PbCl2, thin film exposing the (001) face, approximately 9 Å thick, with F on the outermost Cl sites | GGA-PBEsol | electron affinity χ 2.6 eV
PdNiAuIn2 in P3m1, (11-20) surface, 8.7 Å film | BLYP (remark: doubtful: it includes the strain energy of another functional's geometry) | E_surf 0.4 J/m2
InAu14Pd in Amm2, neutral Au-site vacancy (site 6 of 7), 32-atom host supercell, chemical potentials taken from the elemental phases | GGA-PBEsol | defect formation enthalpy ΔHf 0.6 eV
Cu4Ag5 in I4/mmm, Ni substitutional on Cu (8-fold site), 6.25% Ni-doped | r2SCAN+rVV10 | average DOS within approximately ±0.4 eV of the Fermi level 0.315 states/eV per atom
Al4As3Sb in I212121 | r²SCAN | cell parameter a 5.804 angstrom | b-axis lattice constant 5.807 angstrom | cell length c 23.17 angstrom
Al2Fe3Si3 in P-1, Cu substitutional on Al (13-fold site), substituted fraction x = 1/8 | r2SCAN+rVV10 (remark: doubtful: the moment doesn't fit the electron count, so bands are partly filled on this k-mesh) | net spin magnetic moment per cell 1.026 μB | maximum spin magnetic moment on a single atom 0.921 μB
CuBaSi in P-6m2, Mn substitutional on Cu, substituted fraction x = 1/12 | PET-OMat-S (machine-learned potential) | ΔE_sub 0.5 eV
SnSi5 in P1, Ga substitutional on Si (site 8 of 10), substituted fraction x = 1/30 | r²SCAN | cell parameter a 3.960 angstrom | b-axis lattice constant 7.982 angstrom | cell length c 8.947 angstrom | average distance from the impurity site to the 4 nearest atoms 2.417 angstrom | atomic volume change ΔΩ/Ω0 0.237 %
Ge3Se4 in C2/m, (010) slab, 7.4 Å thick | r²SCAN | calculated minimum vertical band gap 0.707 eV
Ni2CoRu in R-3m, (11-20) slab, 7.6 Å thick | PBEsol+SOC | magnetic moment 0.7 Bohr magnetons per atom
Nb16Hf2C15 in P1, dopants on mutually distant sites | WC | average DOS within approximately ±0.4 eV of the Fermi level 0.312 states/eV per atom
In5ZnMg4 in P4/mmm | r2SCAN+SOC (remark: doubtful: it includes the strain energy of another functional's geometry) | formation energy from the elements -0.1 eV/atom
Ga5CuCo4 in P4/mmm, (110) slab, 6.0 Å thick | GGA-PBEsol | magnetic moment 0.1 Bohr magnetons per atom
InPt2Ca in P63/mmc, (10-10) slab, 3.9 Å thick | r²SCAN | E_surf 1.3 J/m2
Rb4STe in R-3m | r²SCAN | cell parameter a 5.778 angstrom | cell length c 28.30 angstrom | mass per unit volume 3.054 g/cm3 | average nearest-neighbour interatomic distance 3.433 angstrom | average distance from S to its 8 nearest neighbors 3.447 angstrom
Tl4NiPtBr8 in I4/mmm | HSE | formation energy from the elements -0.8 eV/atom